{"compound": "exchange reaction MoO2F2(g) + SiH2Cl2(g) → MoO2ClF(g) + SiH2ClF(g)", "method": "PBE0-D3(BJ)//ωB97X-D3(BJ)", "remark": "not checked against measurements", "reaction enthalpy ΔH_r (298 K) [kJ mol⁻¹]": -42.0}
{"compound": "(2×2)-O/Ru(0001) (0.25 ML, hcp hollow)", "system": "surface Ru atom (bonded to O and 9 Ru, and to N of the adsorbate; 0.9 Å below the adsorbate-free surface's top heavy atom; one of 2 alike) beside the adsorbed product of the step Ti(NMe2)4 → Ti(NMe2)3* + NMe2*, 0.99 nm⁻² coverage", "method": "r²SCAN ΔSCF on r²SCAN+rVV10 geometries", "remark": "its lab check passed, but had no case like this; the product may have lower forms", "Ru 3d5/2 binding energy (referenced to the Fermi level, calibrated to one measured line) [eV]": 280.17, "Ru 3d5/2 CLS relative to the substrate component [eV]": 0.17, "Ru 3d5/2 initial-state shift vs. the substrate line [eV]": 0.16, "final-state contribution to the Ru 3d5/2 core-level shift relative to the substrate peak [eV]": 0.01}
{"compound": "VN", "space_group": "P-6m2", "system": "Ru diffusing by the vacancy mechanism, occupying the V lattice site, associated with a missing V atom", "method": "PBEsol on r²SCAN geometries", "remark": "not checked against measurements", "solute–vacancy binding energy (positive = attractive) [eV]": 0.48}
{"compound": "gaseous ScI2", "system": "name: scandium diiodide", "method": "ωB97X-D3(BJ)", "harmonic wavenumber of normal mode 1 of 4 in order of increasing frequency [1/cm]": 28, "harmonic wavenumber of normal mode 2 of 4 in order of increasing frequency [1/cm]": 31, "harmonic wavenumber of normal mode 3 of 4 in order of increasing frequency [1/cm]": 145, "harmonic wavenumber of normal mode 4 of 4 in order of increasing frequency [1/cm]": 349}
{"compound": "gaseous SbCl2I⁻", "system": "doublet, anion of: dichloroiodoantimony", "method": "ωB97X-D3(BJ)", "Hirshfeld charge q(Sb) [e]": 0.20, "lowest Hirshfeld (stockholder) charge at any one chlorine centre [e]": -0.44, "maximum Cl partial atomic charge (Hirshfeld) [e]": -0.26, "Hirshfeld charge q(I) [e]": -0.50, "Hirshfeld spin population on the Sb atom": 0.82, "lowest Hirshfeld spin population on a single Cl atom": 0.06}
{"compound": "wurtzite Al0.75Sc0.25N with Mg on 6.25% of the cation sites and compensating vacancies on 2.08% of the N sites", "system": "σ = 0, Al33Sc12Mg3N47 SQS (one configuration), homogeneous P reversal, wurtzite → h-BN-like → inverted wurtzite", "method": "PBEsol", "ferroelectric polarization P_s along c, half of the total reversal 2P_s [μC/cm²]": 106.3}
{"compound": "HfN", "space_group": "Fm-3m", "system": "in tension along [100], other stresses relaxed", "method": "r2SCAN", "volume change at 1% tensile strain [%]": 0.7, "volume change at 2.5% tensile strain [%]": 1.7, "volume change at 5% tensile strain [%]": 3.5, "volume change at 7.5% tensile strain [%]": 5.3}
{"compound": "Br-substituted SnO2 (P42/mnm, O-site dopant fraction x = 3.12%, N_Br = 1.7×10²¹ cm⁻³)", "system": "periodic array of neutral dopants, at the undoped r2SCAN lattice, site symmetry m, no spin-orbit coupling", "method": "HSE06 on r²SCAN geometries", "remark": "not checked against measurements; another form is close in energy, and other methods may prefer it", "E_V(doped) − E_V(undoped) with the host cores aligned [eV]": 0.017, "VBM spectral weight [%]": 75, "Br-projected weight of the valence-band edge [%]": 11, "CBM shift upon doping, with host-core alignment [eV]": -0.166, "remaining spectral weight at the bottom of the conduction band [%]": 97, "Br contribution to the conduction band minimum [%]": 1.9}
{"compound": "cyclo[CCHCHCHCH] adsorbed on Si-terminated CoSi2(111) precovered with 2.0 Co(Cp) per nm²", "system": "1.49 nm² surface supercell", "method": "rev-vdW-DF2", "remark": "this method missed its lab check on clean surfaces; the clean surface's cell may differ in width", "weakening of adsorption relative to the clean surface (positive if weaker) [eV]": 0.11}
{"compound": "the gas-phase dissociative ionization e⁻ + TaO(OH)2 → Ta(OH)2 + O⁺ + 2 e⁻", "method": "B2GP-PLYP-D3(BJ)//ωB97X-D3(BJ)", "remark": "not checked against measurements; a ground state's spin is unsure; spin-contaminated", "thermochemical threshold E_th(0 K) [eV]": 21.62}
{"compound": "gaseous Ti(MeCp)Cl3", "system": "name: trichloro(methylcyclopentadienyl)titanium", "method": "r²SCAN-D4//ωB97X-D3(BJ)", "remark": "not checked against measurements", "first vertical ionization energy [eV]": 9.05, "ionization energy (adiabatic) [eV]": 8.69, "EA_v [eV]": 1.33, "electron affinity E(optimized neutral) − E(optimized anion) [eV]": 1.83, "E(neutral) − E(anion) at the anion's equilibrium geometry [eV]": 2.07}
{"compound": "amorphous InGaZnO4 cooled from the melt at 270 K/ps", "system": "O atom (bonded to 1 Ga and 2 Zn; 2.51 Å from the defect) at an O vacancy (charge +2; the missing O was bonded to 1 In, 1 Ga and 1 Zn; nearest metals In at 1.9 Å, Zn at 2.0 Å, Ga at 2.5 Å, Ga at 3.1 Å and Ga at 3.3 Å)", "method": "HSE06 on r²SCAN geometries", "remark": "such values missed their lab check; a learned potential made the glass", "¹⁷O quadrupole coupling constant (C_Q) [MHz]": 4.70}